Computed values

When a tantalum substitutional on niobium in cubic NbCo4Ni (space group F-43m) (1 out of 4) is calculated with DFT-PBEsol, the substitution energy is -0.18 eV.
When La2IrPd (space group P4/mmm) is calculated with DFT-PBEsol (remark: without LO-TO splitting), the maximum zone-center phonon frequency (no LO-TO splitting) is 151 cm⁻¹.
We ran DFT (LDA) on a neutral Ta vacancy (site 2 of 2) in TiAlTa2C4 (space group P2/m) (32-atom cell, from the pure elements) (remark: doubtful: it includes the strain energy of another functional's geometry) and found that its energy of formation is 7.52 eV.
We ran SevenNet-l3i5 (machine-learned potential) on an iridium substitutional on ruthenium (next to 4 Al, 6 Ru and 4 Ta) in tetragonal TaRu5Al4 (space group P4/mmm) (1 out of 20) and found that its substitution energy is -0.41 eV.
We ran rSCAN on tetragonal Rh2PdAl3 (space group P4/mmm) and found that its mean density of states in a window of roughly ±0.4 eV centred on E_F is 0.305 states/eV per atom.
We ran DFT (LDA) on the (100) facet of monoclinic Ga2AlP3 (space group C2) (17.3-Å-thick slab) (remark: doubtful: it includes the strain energy of another functional's geometry) and found that its specific surface energy is 1.06 J m-2.
When the (100) facet of tetragonal Cs2CuMnCl6 (space group I4/mmm) (7.2-Å-thick slab) is calculated with r2SCAN+rVV10, the E_vac − E_CBM is 5.48 eV.
When a lead substitutional on indium (site 2 of 3) in monoclinic In3Ga3B2As8 (space group Pm) (1 out of 6) is calculated with DFT-r2SCAN, the lattice parameter along the a axis is 6.972 Å, the lattice constant b is 3.968 Å, the cell parameter along the c axis is 13.20 Å, the avg. dopant–NN distance (4 neighbors) is 2.725 Å and the volumetric strain based on volume per atom is 1.294 %.
We ran MN15 on a tellurium substitutional on sulfur (6-fold site) in orthorhombic BaMg2S3 (space group Immm) (1 out of 27) and found that its calculated largest eigenvalue gap in the neighborhood of the Fermi level is 3.926 eV and its calculated HOMO-LUMO gap is 3.926 eV.
We ran BEEF-vdW on monoclinic Zr3Ni4Ge2Si2 (space group C2/m) and found that its mean density of states in a window of roughly ±0.4 eV centred on E_F is 0.417 states/eV per atom.
When monoclinic Mg2V2O7 (space group C2/m) is calculated with DFT-r2SCAN, the ΔE_f is -2.77 eV/atom. Experiment gives Mg2V2O7 (triclinic, P-1) a formation enthalpy of -2835.9 kJ/mol (298 K).
We ran HLE16 on a tellurium substitutional on iodine in a sheet of Ca2MnI6 (1 out of 24) and found that its net spin magnetisation per cell is 21 μ_B and its largest local spin magnetic moment μ_spin is 4.618 μ_B.